Computed values

a free-standing (110) film of 8 cation layers cut from monoclinic (P21/c) HfO2, at +3% biaxial strain, bare by r2SCAN+rVV10 (remark: not checked against measurements) -> σxx of the identically strained bulk (x ∥ 5.41 Å in-plane lattice vector, tensile > 0) 8.88 GPa, transverse in-plane stress in an equally strained bulk crystal (⊥ to the cell's 5.41 Å side, tension taken as positive) 12.03 GPa, magnitude of the in-plane shearing stress parallel to the cell's 5.41 Å side in a bulk crystal under identical strain 0.33 GPa, surface stress along the 5.41 Å cell edge (tensile positive) -1.19 N/m, surface stress perpendicular to the 5.41 Å cell edge (tensile positive) 1.17 N/m, abs. shear surface stress (along the 5.41 Å cell axis) 0.21 N/m